Relaxed structures from a DFT study of Cd on Ga's site at the Ga core of the 30° Shockley partial in GaSb (F-43m)

They can include metastable forms and reference structures, such as a clean host or a free molecule. Learned potentials proposed many of the starting structures, and made any amorphous part.

The defect in the dipole's cell (CdGa287Sb288, charge -1), relaxed in r2SCAN:
576
Lattice="23.1983 -21.2788 1.0439 21.9976 21.2788 -0.9209 0 0 17.3492" pbc="T T T"
Sb 13.517 10.18 -0.385
Ga 31.074 11.067 -0.314
Sb 18.608 6.637 -0.196
Sb 26.13 6.621 -0.166
Ga 21.119 7.511 -0.163
Ga 28.623 7.507 -0.225
Sb 21.088 10.166 -0.175
Sb 28.591 10.159 -0.228
Ga 23.594 11.047 -0.171
Ga 16.043 11.056 -0.245
Sb 16.072 13.719 -0.216
Ga 26.093 14.591 -0.164
Ga 18.675 3.983 -0.126
Ga 26.206 3.967 -0.111
Sb 23.594 13.704 -0.132
Ga 18.594 14.596 -0.14
Sb 26.122 17.246 -0.084
Sb 18.661 17.255 -0.053
Ga 23.832 0.428 0.049
Ga 21.181 18.153 -0.026
Sb 14.019 -0.48 0.149
Ga 16.464 0.449 0.058
Ga 14.036 -3.143 0.304
Ga 29.029 -3.114 0.25
Ga 11.61 -6.826 0.501
Sb 11.628 -4.212 0.509
Sb 34.316 -3.933 0.543
Sb 9.079 -7.58 0.64
Ga 34.24 -6.584 0.584
Ga 6.609 -3.128 0.773
Sb 6.65 -0.45 0.934
Ga 36.808 -3.072 0.986
Ga 4.213 0.483 1.046
Sb 44.594 -0.458 1.182
Ga 42.115 0.442 1.245
Sb 4.566 3.124 1.305
Sb 36.942 -0.41 1.413
Ga 7.121 3.992 1.375
Sb 7.179 6.652 1.478
Ga 37.312 4.047 1.617
Sb 37.351 6.688 1.656
Ga 9.716 7.505 1.693
Sb 12.361 3.047 1.831
Sb 34.828 3.207 1.815
Ga 32.359 7.567 1.796
Sb 32.34 10.206 1.826
Ga 12.267 11.074 1.773
Ga 14.869 3.976 1.948
Sb 14.814 6.634 1.864
Sb 29.881 6.648 1.939
Sb 17.314 10.175 1.937
Ga 27.341 11.04 1.949
Sb 10.367 -0.672 2.004
Ga 29.943 3.995 2.005
Sb 22.376 6.623 2.014
Ga 17.332 7.517 1.958
Ga 24.878 7.503 2.004
Sb 24.844 10.157 1.993
Ga 19.829 11.053 1.991
Sb 19.844 13.711 2.031
Sb 27.332 13.691 1.984
Ga 22.353 14.597 2.049
Sb 32.521 -0.455 2.099
Sb 19.944 3.09 2.066
Sb 27.464 3.085 2.062
Ga 22.447 3.969 2.075
Sb 22.405 17.254 2.136
Ga 24.909 18.154 2.112
Sb 25.134 -0.455 2.209
Ga 20.099 0.441 2.241
Ga 27.633 0.427 2.152
Ga 22.761 -17.267 2.348
Sb 17.611 -0.451 2.288
Ga 12.736 0.44 2.262
Sb 20.259 -18.17 2.381
Sb 22.831 -14.611 2.429
Ga 25.341 -13.723 2.44
Ga 22.826 -6.643 2.44
Sb 22.752 -3.989 2.377
Ga 17.753 -3.104 2.395
Ga 25.25 -3.109 2.384
Ga 17.843 -13.712 2.493
Sb 17.849 -11.061 2.52
Sb 25.368 -11.065 2.472
Ga 20.347 -10.179 2.473
Ga 27.884 -10.182 2.517
Sb 20.324 -7.526 2.456
Sb 27.88 -7.524 2.491
Ga 15.313 -6.66 2.536
Sb 15.271 -4.006 2.482
Sb 30.36 -3.975 2.462
Ga 30.4 -6.632 2.571
Ga 10.337 -3.261 2.614
Ga 32.89 -3.075 2.555
Ga 34.805 0.688 2.649
Sb 32.943 -11.096 2.686
Ga 12.848 -10.219 2.661
Sb 12.834 -7.577 2.694
Sb 35.495 -7.538 2.771
Ga 7.825 -6.711 2.826
Sb 7.843 -4.068 2.886
Ga 38.022 -6.667 2.997
Ga 8.111 0.456 2.993
Sb 38.107 -4.007 3.109
Ga 40.639 -3.134 3.187
Sb 3.049 -0.456 3.22
Ga 0.575 0.456 3.286
Sb 40.891 -0.475 3.405
Ga 38.421 0.388 3.503
Sb 8.432 3.071 3.529
Sb 38.537 3.082 3.731
Ga 36.108 7.554 3.844
Ga 10.999 3.886 3.923
Sb 10.996 6.575 3.895
Ga 33.624 4.162 3.975
Sb 33.587 6.772 3.974
Ga 13.521 7.489 4.013
Sb 13.527 10.162 3.966
Ga 31.091 11.058 4.019
Sb 31.207 3.084 4.146
Sb 18.601 6.628 4.142
Ga 28.631 7.525 4.112
Sb 28.595 10.175 4.11
Ga 16.047 11.054 4.099
Sb 16.07 13.718 4.137
Sb 16.153 3.087 4.16
Ga 18.668 3.973 4.214
Ga 26.206 3.966 4.225
Sb 26.141 6.623 4.169
Ga 21.113 7.507 4.175
Sb 21.09 10.164 4.16
Ga 23.596 11.049 4.165
Sb 23.607 13.707 4.202
Ga 18.592 14.592 4.208
Ga 26.109 14.598 4.17
Sb 26.161 17.257 4.247
Ga 31.285 0.395 4.282
Sb 23.714 3.086 4.255
Sb 18.66 17.25 4.312
Ga 21.172 18.151 4.326
Sb 21.395 -0.451 4.396
Sb 28.809 -0.46 4.382
Ga 16.294 0.444 4.426
Ga 23.884 0.435 4.37
Sb 23.997 -18.159 4.51
Ga 26.518 -17.258 4.525
Ga 21.5 -3.103 4.535
Sb 13.791 -0.475 4.544
Ga 19.018 -17.275 4.569
Sb 19.081 -14.616 4.643
Sb 26.594 -14.602 4.613
Ga 21.58 -13.724 4.606
Sb 21.598 -11.067 4.638
Ga 24.104 -10.182 4.636
Sb 24.089 -7.526 4.618
Ga 19.073 -6.646 4.627
Ga 26.601 -6.648 4.644
Sb 19.01 -3.993 4.564
Sb 26.545 -3.994 4.565
Ga 14.007 -3.124 4.644
Ga 29.06 -3.106 4.598
Ga 29.119 -13.72 4.68
Sb 29.158 -11.056 4.702
Ga 16.601 -10.183 4.7
Sb 16.58 -7.534 4.69
Sb 14.116 -11.089 4.794
Ga 31.686 -10.173 4.827
Sb 31.701 -7.498 4.77
Ga 11.546 -6.65 4.847
Sb 34.252 -3.885 4.798
Ga 34.228 -6.57 4.881
Sb 11.521 -3.979 4.861
Sb 9.071 -7.572 4.977
Ga 6.671 -3.14 5.102
Sb 6.916 -0.474 5.21
Ga 34.894 0.69 5.164
Ga 36.823 -3.089 5.26
Ga 4.416 0.456 5.337
Sb 44.512 -0.458 5.556
Ga 42.032 0.447 5.637
Sb 4.594 3.114 5.631
Sb 37.182 -0.465 5.691
Ga 7.136 3.985 5.693
Sb 7.192 6.649 5.803
Ga 37.34 4.055 5.916
Sb 37.361 6.693 5.99
Ga 9.725 7.503 6.024
Sb 34.871 3.192 6.067
Ga 12.261 11.095 6.098
Sb 12.322 3.026 6.189
Sb 14.806 6.606 6.209
Ga 32.351 7.574 6.176
Sb 32.337 10.211 6.182
Ga 14.851 3.944 6.295
Ga 29.942 3.977 6.295
Sb 22.377 6.624 6.349
Sb 29.879 6.636 6.27
Ga 17.325 7.502 6.297
Ga 24.878 7.502 6.336
Sb 17.315 10.161 6.274
Sb 24.842 10.156 6.33
Ga 19.832 11.042 6.328
Ga 27.337 11.041 6.289
Sb 27.325 13.689 6.329
Sb 32.742 -0.385 6.4
Sb 19.948 3.091 6.402
Sb 27.457 3.083 6.401
Ga 22.449 3.971 6.412
Sb 19.854 13.7 6.366
Ga 22.362 14.593 6.381
Ga 24.929 18.16 6.436
Ga 20.123 0.442 6.536
Ga 27.582 0.428 6.546
Sb 22.429 17.251 6.464
Sb 17.643 -0.455 6.558
Sb 25.099 -0.459 6.575
Sb 20.246 -18.166 6.725
Ga 22.753 -17.264 6.691
Sb 22.767 -3.988 6.713
Ga 17.748 -3.108 6.719
Ga 25.272 -3.111 6.715
Sb 22.826 -14.607 6.769
Ga 17.851 -13.707 6.826
Ga 25.336 -13.713 6.78
Sb 25.37 -11.056 6.809
Ga 20.35 -10.176 6.813
Sb 20.325 -7.523 6.799
Sb 27.89 -7.513 6.83
Ga 22.827 -6.642 6.781
Sb 15.269 -4.011 6.801
Sb 30.379 -3.954 6.81
Ga 12.568 0.423 6.763
Sb 17.852 -11.057 6.86
Ga 27.889 -10.173 6.859
Ga 15.317 -6.665 6.86
Ga 30.413 -6.619 6.911
Ga 32.9 -3.02 6.868
Sb 32.945 -11.096 7.024
Ga 12.847 -10.225 6.96
Sb 12.836 -7.584 6.957
Sb 35.477 -7.506 7.094
Ga 10.306 -3.256 7.14
Ga 7.819 -6.721 7.17
Ga 38.007 -6.651 7.343
Sb 7.817 -4.082 7.26
Sb 38.052 -3.987 7.453
Ga 40.595 -3.118 7.525
Sb 3.108 -0.448 7.481
Ga 7.938 0.482 7.499
Ga 0.63 0.458 7.565
Sb 10.29 -0.665 7.753
Sb 40.766 -0.453 7.799
Ga 38.275 0.477 7.947
Sb 8.393 3.093 7.885
Sb 38.508 3.139 8.084
Sb 10.985 6.583 8.237
Ga 36.106 7.563 8.179
Ga 10.977 3.898 8.273
Ga 33.638 4.009 8.287
Sb 33.621 6.667 8.298
Ga 13.514 7.493 8.343
Sb 13.525 10.166 8.287
Ga 28.621 7.51 8.442
Sb 28.589 10.161 8.443
Ga 16.047 11.051 8.429
Ga 31.073 11.068 8.358
Sb 16.172 3.084 8.499
Sb 31.173 3.117 8.476
Sb 18.609 6.635 8.481
Sb 26.129 6.621 8.507
Ga 21.119 7.51 8.513
Sb 21.09 10.165 8.502
Ga 23.596 11.046 8.505
Sb 16.077 13.714 8.462
Sb 23.597 13.703 8.545
Ga 18.6 14.593 8.533
Ga 26.094 14.592 8.512
Ga 31.416 0.47 8.555
Sb 23.708 3.082 8.593
Ga 18.675 3.982 8.55
Ga 26.203 3.967 8.563
Sb 26.125 17.247 8.593
Sb 18.679 17.251 8.617
Ga 21.194 18.153 8.646
Sb 21.338 -0.452 8.744
Sb 28.917 -0.448 8.687
Ga 16.464 0.448 8.734
Ga 23.828 0.429 8.722
Sb 24.01 -18.159 8.838
Sb 14.019 -0.481 8.824
Ga 19.014 -17.27 8.915
Ga 26.53 -17.26 8.851
Sb 26.6 -14.603 8.941
Ga 21.577 -13.723 8.947
Sb 18.996 -3.989 8.898
Sb 26.557 -3.983 8.903
Ga 21.489 -3.104 8.862
Ga 29.076 -3.099 8.95
Sb 19.076 -14.611 8.984
Ga 29.127 -13.73 9.01
Sb 21.602 -11.065 8.976
Sb 29.159 -11.063 9.039
Ga 16.59 -10.186 9.037
Ga 24.108 -10.178 8.976
Sb 16.563 -7.533 9.029
Sb 24.097 -7.522 8.955
Ga 19.058 -6.643 8.964
Ga 26.61 -6.64 8.983
Ga 14.034 -3.143 8.979
Sb 14.093 -11.066 9.131
Sb 31.694 -7.498 9.115
Sb 34.229 -3.877 9.109
Ga 31.684 -10.175 9.165
Ga 11.609 -6.826 9.175
Ga 34.217 -6.564 9.221
Sb 11.626 -4.213 9.184
Sb 9.078 -7.579 9.314
Ga 6.611 -3.127 9.449
Ga 36.776 -3.04 9.618
Sb 6.651 -0.45 9.61
Ga 4.214 0.483 9.722
Sb 44.596 -0.457 9.857
Ga 42.117 0.444 9.925
Sb 4.566 3.124 9.98
Ga 7.121 3.993 10.049
Sb 36.93 -0.39 10.087
Sb 7.179 6.653 10.153
Ga 37.314 4.054 10.295
Sb 37.352 6.694 10.331
Ga 9.716 7.506 10.368
Ga 12.265 11.085 10.423
Sb 12.361 3.047 10.507
Sb 34.828 3.225 10.489
Sb 14.814 6.633 10.541
Ga 32.358 7.569 10.466
Sb 32.34 10.208 10.497
Ga 14.869 3.975 10.625
Sb 29.881 6.649 10.6
Ga 17.332 7.517 10.633
Sb 17.313 10.175 10.614
Ga 27.341 11.039 10.623
Sb 10.368 -0.672 10.68
Sb 19.945 3.09 10.742
Sb 27.462 3.085 10.733
Ga 29.94 3.997 10.662
Sb 22.377 6.623 10.69
Ga 24.878 7.503 10.678
Sb 24.844 10.157 10.669
Ga 19.829 11.053 10.667
Sb 19.843 13.711 10.708
Sb 27.333 13.691 10.659
Ga 22.353 14.597 10.723
Sb 32.522 -0.437 10.807
Ga 27.623 0.428 10.842
Ga 22.448 3.969 10.751
Sb 22.407 17.254 10.813
Ga 24.911 18.154 10.789
Sb 25.128 -0.456 10.879
Ga 12.736 0.44 10.937
Ga 20.099 0.441 10.916
Ga 22.763 -17.265 11.023
Sb 22.756 -3.989 11.038
Ga 25.255 -3.109 11.041
Sb 17.611 -0.451 10.963
Sb 20.261 -18.167 11.056
Sb 22.831 -14.61 11.103
Ga 25.342 -13.722 11.115
Sb 25.369 -11.064 11.147
Ga 20.348 -10.177 11.146
Sb 20.325 -7.525 11.129
Ga 22.826 -6.642 11.113
Ga 17.753 -3.104 11.069
Ga 17.845 -13.708 11.168
Sb 17.85 -11.059 11.194
Ga 27.885 -10.18 11.196
Sb 27.881 -7.522 11.17
Ga 15.313 -6.66 11.209
Sb 15.271 -4.006 11.156
Sb 30.363 -3.969 11.166
Ga 32.893 -3.061 11.216
Ga 12.848 -10.219 11.333
Ga 30.399 -6.628 11.26
Ga 10.337 -3.261 11.29
Ga 34.807 0.718 11.346
Sb 32.943 -11.095 11.364
Sb 12.834 -7.577 11.367
Sb 35.487 -7.525 11.415
Ga 7.826 -6.712 11.501
Sb 7.843 -4.069 11.563
Ga 38.012 -6.654 11.66
Sb 38.094 -3.993 11.746
Ga 8.112 0.457 11.668
Ga 40.632 -3.133 11.835
Sb 3.05 -0.456 11.895
Ga 0.575 0.455 11.962
Sb 40.884 -0.475 12.077
Ga 38.412 0.387 12.191
Sb 8.432 3.072 12.204
Sb 38.534 3.084 12.407
Ga 36.109 7.561 12.519
Ga 10.999 3.889 12.598
Ga 33.62 4.178 12.648
Sb 10.995 6.579 12.57
Sb 33.586 6.786 12.647
Sb 13.518 10.179 12.631
Ga 13.518 7.503 12.683
Ga 31.093 11.056 12.694
Sb 16.154 3.089 12.837
Sb 31.194 3.117 12.807
Sb 18.601 6.629 12.818
Sb 26.142 6.623 12.843
Ga 28.634 7.522 12.782
Sb 21.089 10.165 12.837
Sb 28.597 10.172 12.782
Ga 23.596 11.049 12.841
Ga 16.04 11.064 12.769
Sb 16.059 13.729 12.805
Ga 26.108 14.597 12.846
Sb 23.716 3.085 12.929
Ga 18.669 3.973 12.891
Ga 26.209 3.967 12.9
Ga 21.113 7.508 12.851
Sb 23.606 13.707 12.878
Ga 18.583 14.597 12.879
Sb 26.159 17.256 12.924
Ga 23.883 0.433 13.046
Ga 31.263 0.445 12.968
Sb 18.644 17.255 12.975
Ga 21.16 18.151 12.996
Sb 21.395 -0.451 13.07
Sb 28.804 -0.464 13.058
Ga 16.295 0.445 13.102
Sb 23.996 -18.16 13.185
Ga 19.015 -17.274 13.244
Ga 26.518 -17.259 13.2
Sb 19.015 -3.992 13.235
Sb 26.518 -3.997 13.227
Ga 21.506 -3.103 13.202
Sb 13.793 -0.475 13.219
Sb 19.08 -14.615 13.317
Sb 26.593 -14.603 13.288
Ga 21.578 -13.726 13.28
Sb 21.595 -11.069 13.312
Ga 24.1 -10.185 13.311
Sb 24.083 -7.53 13.291
Ga 26.593 -6.651 13.321
Ga 19.075 -6.644 13.3
Ga 14.009 -3.124 13.32
Ga 29.023 -3.119 13.295
Ga 29.118 -13.719 13.354
Sb 29.157 -11.057 13.379
Ga 16.603 -10.18 13.374
Sb 16.581 -7.531 13.363
Sb 34.284 -3.898 13.398
Sb 14.118 -11.084 13.468
Ga 31.683 -10.161 13.503
Sb 31.703 -7.487 13.455
Ga 11.547 -6.65 13.522
Ga 34.237 -6.55 13.526
Sb 11.523 -3.98 13.536
Sb 9.072 -7.574 13.652
Ga 6.67 -3.14 13.779
Ga 36.811 -3.095 13.9
Sb 6.916 -0.474 13.885
Ga 34.872 0.738 13.859
Ga 4.416 0.456 14.012
Sb 44.509 -0.459 14.229
Ga 42.027 0.443 14.309
Sb 4.594 3.114 14.306
Sb 37.147 -0.465 14.361
Ga 7.136 3.986 14.368
Sb 7.191 6.65 14.477
Ga 37.351 4.078 14.591
Sb 34.883 3.233 14.739
Sb 37.369 6.711 14.666
Ga 9.723 7.509 14.698
Ga 12.258 11.113 14.768
Sb 12.322 3.028 14.863
Sb 14.801 6.617 14.882
Sb 29.877 6.646 14.946
Ga 32.352 7.576 14.854
Sb 17.309 10.168 14.946
Sb 32.339 10.213 14.859
Sb 32.718 -0.314 15.031
Ga 14.849 3.952 14.969
Ga 29.939 3.991 14.971
Sb 22.379 6.624 15.024
Ga 17.322 7.508 14.97
Ga 24.881 7.502 15.011
Sb 24.843 10.156 15.004
Ga 19.827 11.047 15.002
Ga 27.34 11.036 14.963
Sb 19.846 13.705 15.039
Sb 27.326 13.686 15.004
Sb 19.951 3.091 15.077
Sb 27.459 3.085 15.075
Ga 22.452 3.969 15.087
Ga 22.356 14.595 15.055
Sb 22.415 17.252 15.138
Ga 24.92 18.159 15.111
Sb 17.645 -0.455 15.233
Sb 25.099 -0.458 15.25
Ga 20.126 0.441 15.212
Ga 27.583 0.428 15.221
Sb 20.241 -18.17 15.399
Ga 22.747 -17.269 15.365
Sb 22.819 -14.615 15.443
Sb 22.76 -3.988 15.387
Ga 17.755 -3.107 15.393
Ga 25.262 -3.111 15.388
Ga 12.569 0.424 15.438
Ga 17.858 -13.697 15.5
Ga 25.328 -13.725 15.455
Sb 25.357 -11.072 15.484
Sb 17.856 -11.05 15.535
Ga 20.353 -10.172 15.487
Ga 27.87 -10.192 15.534
Sb 20.326 -7.521 15.474
Sb 27.868 -7.541 15.504
Ga 15.32 -6.664 15.535
Ga 22.827 -6.642 15.456
Sb 15.275 -4.011 15.476
Sb 30.296 -3.98 15.481
Ga 12.849 -10.223 15.636
Sb 12.838 -7.582 15.632
Ga 30.37 -6.617 15.582
Cd 32.916 -3.032 15.625
Sb 32.945 -11.091 15.697
Sb 35.468 -7.49 15.764
Ga 7.82 -6.723 15.845
Ga 10.307 -3.256 15.815
Sb 7.818 -4.083 15.935
Ga 37.997 -6.641 16.014
Sb 38.038 -3.978 16.118
Ga 40.58 -3.121 16.194
Sb 3.106 -0.449 16.155
Ga 0.628 0.456 16.238
Ga 7.938 0.483 16.174
Sb 10.29 -0.664 16.427
Sb 40.759 -0.455 16.47
Ga 38.264 0.468 16.608
Sb 8.393 3.094 16.56
Sb 38.504 3.132 16.755
Ga 10.977 3.901 16.947
Sb 10.985 6.586 16.91
Ga 36.107 7.568 16.855
Ga 33.637 4.011 16.964
Sb 33.624 6.669 16.978
Ga 13.511 7.505 17.019
Ga 31.42 0.504 17.186
Sb 16.172 3.086 17.171
Sb 31.163 3.144 17.162
Sb 23.711 3.082 17.269
Sb 21.34 -0.452 17.421
Sb 28.928 -0.452 17.354
Sb 24.008 -18.161 17.513
Ga 26.528 -17.261 17.525
Ga 21.492 -3.103 17.542
Ga 19.009 -17.274 17.59
Sb 26.599 -14.605 17.615
Ga 21.574 -13.726 17.622
Sb 24.091 -7.527 17.631
Ga 19.06 -6.643 17.64
Sb 18.999 -3.989 17.575
Sb 26.52 -3.985 17.592
Sb 19.074 -14.614 17.658
Ga 29.126 -13.73 17.685
Sb 21.598 -11.069 17.652
Sb 29.159 -11.065 17.711
Ga 16.592 -10.184 17.713
Ga 24.103 -10.183 17.651
Sb 16.565 -7.532 17.705
Ga 26.602 -6.642 17.654
Sb 14.094 -11.062 17.807
Ga 31.683 -10.164 17.836
Sb 31.699 -7.49 17.777
